Computed values

Task: estimate the r²SCAN result for Be_Mo in C11b molybdenum disilicide (remark: not checked against measurements).
Answer: trace of the relaxation volume tensor -0.9 Å^3, slope of the defect formation energy versus biaxial strain in the (001) plane (tensile positive) -28 meV/% and formation energy change per unit tensile strain under [100] uniaxial stress -11 meV/%

Task: estimate the r2SCAN+rVV10//rev-vdW-DF2 result for Mo(N(CH3)2)4* dissociation to Mo(CH3NCH2)(N(CH3)2)3* + H* on the Mo(110) slab with a pre-existing Si adlayer of 11.4 atoms per nm² (simulation cell of 1.75 nm² in the surface plane) (remark: the same calculation in rev-vdW-DF2 missed its lab check on clean surfaces' barriers).
Answer: apparent activation energy relative to the gas-phase reactant -1.14 eV

Q: What does r2SCAN on HSE06 geometries give for Zn on Ga's site next to Zn on Ga's site in InGaZnO4 (space group P2/m) (Ga and Zn ordered in rows, charge 0, spin 1, about C2h symmetry, nucleus: In with 6 O at 2.15 to 2.21 Å, 4.62 Å from the atom with the most spin, mean of 4 alike) (remark: the isotropic part lacks core polarization)?
A: The Fermi contact hyperfine parameter a of ¹¹⁵In is -11.3 MHz and the ¹¹⁵In anisotropic HF coupling A_aniso (A∥ = A_iso + 2A_aniso) is 0.18 MHz.

Q: What does transition-state theory on optB88-vdW//r2SCAN+rVV10 give for the reaction WF6 → WF5* + F* at a full inhibitor layer of aniline (bound by aniline + OH* → C6H6N* + H2O; 4.5 per nm²) on amorphous Al2O3 with 7.2 OH per 100 Å² of surface (A = 1.11 nm², P = 10 Pa) (remark: not checked against measurements; a higher saddle may lie on the way; one patch of a glass that a learned potential made; the slab has a lower form; with estimated vibrations)?
A: The log10 of the forward rate constant from the adsorbed state (s⁻¹) at 400 °C is -8.2.

Q: What does rev-vdW-DF2 give for the elementary step CH2CHC(O)CHCCHC* + O* → CHCHC(O)CHCCHC* + OH* on Ru(0001) (remark: this method missed its lab check)?
A: The activation barrier with respect to the separately adsorbed reactants is 1.58 eV.

Q: What does optB88-vdW//rev-vdW-DF2 give for the decomposition of adsorbed C5H5 to adsorbed cyclo[CCHCHCHCH] and adsorbed H over Al/Ni-terminated NiAl(110) (remark: not checked against measurements)?
A: The energy of reaction with all species adsorbed separately is 0.28 eV.

Task: estimate the r2SCAN+rVV10 result for one Ne atom in Si3N4 with an amorphous structure (saddle-point configuration at one amorphous cell's Si5N5 ring bottleneck, nearest atom 2.01 Å from the center in the gas-free matrix, minimum penetrant–matrix distance Ne–N 2.23 Å) (remark: a learned potential made the glass).
Answer: ω_harm of the guest (highest mode, fixed host) 490 cm^-1 and 2nd highest harmonic eigenfrequency of the guest with the glass immobilised 340 cm^-1

Task: estimate the a collision-limit estimate on r2SCAN-D4//PBE0-D3(BJ) result for the gas-phase reaction Si(OMe)3(OAc) → Si(OMe)3 + OAc (remark: not checked against measurements).
Answer: upper-bound log10 k(p→∞) at 200 °C, with k in s⁻¹ -32.8, upper-bound log10 k(p→∞) at 300 °C, with k in s⁻¹ -23.6 and upper-bound log10 k(p→∞) at 400 °C, with k in s⁻¹ -17.1

Task: estimate the ωB97M-V/SMD//B3LYP-D4 result for the aqueous-phase peracetic acid oxidation of the Si-Ge bond in a Si(SiH3)2(OH)-GeH3 cluster representing SiGe (stepwise oxidative pathway, 1 M etchant, 3 added explicit waters) (remark: this method missed its lab check; ωB97M-V's barriers for Ge and SiGe are far above those from measured etch rates).
Answer: ΔG‡(25 °C, largest rise from reactants or any earlier minimum) 88.1 kJ mol⁻¹, common logarithm of the transition-state theory (TST) rate per bond per second in 1 molar etchant at 25 °C -2.6 and log10 of the dilute-limit bimolecular TST rate constant per bond in M⁻¹ s⁻¹ at 25 °C -2.6

Task: estimate the PBE0-D3(BJ) result for gaseous BiHMe2.
Answer: μ 0.67 D, E(HOMO) -6.83 eV, calculated HOMO–LUMO gap 6.44 eV, zero-point vibrational energy 205.1 kJ mol⁻¹, standard molar entropy at 298 K 336 J/(mol K) and harmonic vibrational frequency of the most intense IR band 1795 cm^-1

Q: What does HSE06-D3(BJ)//r2SCAN+rVV10 give for the reaction O-H* + CoCp(CO)2 → O-Co(CO)2* + CpH (CoCp(CO)2 = dicarbonyl(cyclopentadienyl)cobalt) on amorphous SiO2 with 4.1 OH per 100 Å² of surface (lateral cell area: 1.45 nm²) (remark: not checked against measurements; one patch of a glass that a learned potential made; other bonds change too; the slab has a lower form)?
A: The reaction energy from the separated reactants to the adsorbed products is 0.26 eV, the ΔE_rxn (separated reactants → separated products) is 0.92 eV and the reaction energy for desorption of the gaseous product is 0.66 eV.

Task: estimate the r²SCAN result for ruthenium diffusing by the vacancy mechanism in hexagonal WC (tungsten carbide) (space group P-6m2, no. 187) (substituting for W, as a complex with a vacant W site) (remark: not checked against measurements).
Answer: solute–vacancy binding enthalpy at 0 K (positive when the pair is bound) 0.37 eV

Q: What does rev-vdW-DF2 give for the Ti(HBr)(NH)Br3 adsorbate on the N/Ti-terminated TiN(100) facet (remark: this method missed its lab check)?
A: The E_f (vs. Ti(s), HBr(g), NH3(g), H2(g)) is -7.74 eV.

Q: What does scalar-relativistic LDA give for an isolated system of one neutral scandium atom and one neutral bismuth atom (lowest potential curve found, separated-atom asymptote set to zero) (remark: not checked against measurements)?
A: The pair interaction energy at an interatomic distance of 0.7 Å is 768.5 eV, the pair interaction energy at an interatomic distance of 0.8 Å is 469.0 eV, the pair interaction energy at an interatomic distance of 0.9 Å is 298.9 eV and the pair interaction energy at an interatomic distance of 1 Å is 196.8 eV.

Q: What does PBE0-D3(BJ) give for gaseous SeH?
A: The coordination bond length Se-H, central atom to ligand is 1.468 Å, the intrinsic atomic orbital (IAO) charge of the central Se atom is -0.09 e and the q(Se) of the central atom from Bader analysis is 0.09 e.

Task: estimate the PBEsol on r2SCAN geometries result for Zn_Al in cubic RuAl (ruthenium aluminide) (space group Pm-3m, no. 221) (rich limits from the elemental reference phases or the onset of spontaneous vacancy formation, neglecting secondary compound phases) (remark: not checked against measurements).
Answer: E_sol(Zn), Ru-rich, μ_Zn = E_bulk(Zn) 0.38 eV and E_sol(Zn), Al-rich, μ_Zn = E_bulk(Zn) 1.63 eV

Task: estimate the r2SCAN+rVV10 result for Ge-substituted Pbca Hf0.5Zr0.5O2 (antipolar orthorhombic), Ge/(all cations) = 6.25% (epitaxial constraint: polar phase (001), biaxial strain +3%, orientation of lowest energy for this phase, 1 SQS, Hf15Zr15Ge2O64).
Answer: average AIM (Bader) charge of Ge 2.45 e, average AIM (Bader) charge of Hf 2.73 e, average AIM (Bader) charge of Zr 2.69 e and average AIM (Bader) charge of O -1.35 e

Q: What does HSE give for Cu_Zr in monoclinic zirconium dioxide (charge -2, spin 1/2, about C1 symmetry, nucleus: O with 1 Cu at 2.10 Å and 3 Zr at 2.14 to 2.26 Å, 2.1 Å from the atom with the most spin)?
A: The isotropic hyperfine interaction with the oxygen-17 nucleus is -40.9 MHz, the ¹⁷O anisotropic hfi parameter (A∥ − a)/2 is -11.8 MHz, the quadrupolar coupling constant χ of oxygen-17 is -1.60 MHz, the nuclear quadrupole coupling asymmetry η is 0.27, the local spin population from Voronoi analysis is 0.065 electrons and the s contribution to the site's PAW-sphere spin magnetisation is 0.005 electrons.

Task: estimate the binary-encounter-Bethe (BEB) theory on Hartree-Fock orbitals with an ωB97M-V threshold result for gaseous HfOBr (name: bromooxohafnium) (remark: not checked against measurements; Hartree-Fock's electronic state may differ from DFT's).
Answer: peak electron-impact TICS 9.72 Å² and peak position of the electron-impact ionization cross section 68 eV

Q: What does PBE0-D3(BJ)//ωB97X-D3(BJ) give for the gas-phase dissociative ionization e⁻ + ZnMe(iPr) → Zn(iPr)⁺ + CH3 + 2 e⁻ (remark: not checked against measurements)?
A: The thermochemical threshold Eth(0 K) is 9.63 eV.

Task: estimate the HSE06 on r2SCAN geometries result for an O atom (bonded to 1 In and 2 Zn; 3.65 Å from the defect) at an O vacancy holding one H (charge -1; as H on metal; the missing O was bonded to 3 In and 1 Zn; nearest metals In at 2.2 Å, In at 2.2 Å, Zn at 2.3 Å, In at 2.3 Å and Ga at 3.2 Å) in amorphous In-Ga-Zn oxide (In:Ga:Zn = 4:2:3) (remark: such values missed their lab check; a learned potential made the glass; it may ionize in a larger cell; metals trap two of the electrons, and in HSE06 such forms are almost never as stable as charge +1).
Answer: ¹⁷O quadrupolar coupling constant C_Q 4.23 MHz

Task: estimate the r²SCAN result for an extra Co atom in amorphous Si2N2O (charge +1, mean over cells) (remark: not checked against measurements; a learned potential made the glass; the guest binds to a flaw of the glass in some cells).
Answer: barrier for 10 Å migration out of its deepest site 1.61 eV

Task: estimate the PBE0-D3(BJ)//ωB97X-D3(BJ) result for the gas-phase ion-pair formation e⁻ + GeH2(NMe2) → GeH2⁻ + NMe2⁺ + e⁻ (remark: not checked against measurements; a ground state's spin is unsure; the ion is taken intact, though it has a lower isomer).
Answer: thermochemical threshold Eth(0 K) 9.65 eV

Q: What does r²SCAN give for GaAs (space group F-43m) (in tension along [211], other stresses relaxed)?
A: The energy relative to the unstrained structure at 1% tensile strain is 0.9 meV/atom, the energy relative to the unstrained structure at 2.5% tensile strain is 5.3 meV/atom, the energy relative to the unstrained structure at 5% tensile strain is 20.5 meV/atom, the energy relative to the unstrained structure at 7.5% tensile strain is 44.7 meV/atom, the energy relative to the unstrained structure at 10% tensile strain is 76.5 meV/atom and the energy relative to the unstrained structure at 12.5% tensile strain is 114.5 meV/atom.

Q: What does r2SCAN+rVV10 give for the reaction Ru(tmm)(CO)3 → Ru(tmm)(CO)2* + CO* (Ru(tmm)(CO)3 = tricarbonyl(trimethylenemethane)ruthenium) at a full inhibitor layer of hexanethiol (bound by HexSH → C6H13S* + ½ H2; 6.1 per nm²), less one molecule per cell, on clean Cu(111) (lateral cell area: 1.48 nm²) (remark: an unconfirmed saddle; the inhibitors move aside, over an unknown barrier)?
A: The Bader charge on the reacting Cu atom in the transition state is 0.14 e, the Bader charge on the reacting Ru atom in the transition state is 0.71 e and the Bader charge on the reacting C atom in the transition state is 0.76 e.

Task: estimate the r2SCAN+rVV10 result for La,Si-codoped m-Hf0.5Zr0.5O2 (P21/c), 12.5% La and 6.25% Si per cation site, compensating V_O on 3.12% of O sites (fully relaxed Hf13Zr13La4Si2O62 supercell, one special quasi-random structure).
Answer: tr(ε^S)/3 (static, relative) 19.4, smallest principal component of the clamped static dielectric tensor 17.3, ε2^S (static, ε1^S ≤ ε2^S ≤ ε3^S, principal values) 19.4 and largest principal static dielectric constant at fixed strain 21.5

Task: estimate the rev-vdW-DF2 result for the band of the bend of SiH bonded to Si (mixed with the bend of SiH bonded to three Si; one mode per cell) at the reacting site after the step SiH3* → SiH* + H2(g) (at two bonded surface atoms (Si-SiH3 and Si-H)) on otherwise H-saturated Si(110) surface (lateral cell size 1.3 nm²) (remark: not checked against measurements; the product may have lower forms).
Answer: surface-normal component of the infrared intensity per cell 0.3 km/mol

Task: estimate the HSE06 on r2SCAN+rVV10 geometries result for antipolar orthorhombic (Pbca) HfO2 doped with 3.12 cat.% Mg, charge-compensated by oxygen vacancies on 1.56% of the O sites (epitaxial constraint: polar phase (111), biaxial strain +3%, orientation of lowest energy for this phase, 1 SQS, Hf31MgO63) (remark: not checked against measurements).
Answer: E_HOMO − E_HOMO(polar Pca2_1 film), anion-aligned -0.04 eV and conduction band minimum relative to that of the polar Pca21 film (aligned at the anions) 0.15 eV

Q: What does rev-vdW-DF2 on r2SCAN+rVV10 geometries give for the reaction Si-N + HCl → Si-Cl + H-N of one molecule with one Si-N bond in hydrogenated amorphous silicon carbonitride (a-SiCN:H, 39 at.% H, Si36N22C28H54 cell) (one representative bond, length 1.77 Å, reacting Si center with 3 N and 1 C neighbors, departing N with 3 Si at 118° and 122° relative to the bond) (remark: barely checked against measurements; the glass is a bond-switching model; probably about 0.2 eV too low, to judge by coupled cluster on molecules; the highest of 2 saddles; the molecule is no longer intact at the start)?
A: The Ea (from the molecule's lowest state next to the bond) is 0.76 eV.

Q: What does r2SCAN-D4//ωB97X-D3(BJ) give for an intermediate in the gas-phase exchange of ligands between MoO2F2 and BH3 to give MoH(O)2F and BH2F (singlet, whose only reacting bonds are the old Mo-F and the new Mo-H, off the path) (remark: not checked against measurements)?
A: The relative enthalpy at 298 K (vs. separated reactants) is -89.6 kJ mol⁻¹.

Task: estimate the RPBE result for a single Co adatom on Co(0001) with 25% of the surface-layer atoms replaced by Bi (remark: not checked against measurements; the adatom is metastable, as it's lower once it enters or rearranges the surface; the added element's arrangement is assumed).
Answer: activation energy for adatom hopping along the easiest direction 0.605 eV and adatom–substrate atom exchange barrier 0.551 eV

Task: estimate the PBEsol ΔSCF on r2SCAN+rVV10 geometries result for a Mo atom (bonded to 6 C) of intact adsorbed Mo(CO)6 on bare monoclinic HfO2(-111) (coverage 0.76 per nm²) (remark: its lab check passed, but had no case like this; its calibration, in a metal, may not carry over; less sure for a transition metal in a compound).
Answer: Mo 3d5/2 binding energy (referenced to the vacuum level of the adsorbate-free surface, calibrated to one measured line) 233.05 eV